Ge1 S1 Se1 Sn1 (Pmc21, orthorhombic) by r²SCAN+rVV10 → mean atomic volume 24 Å^3/atom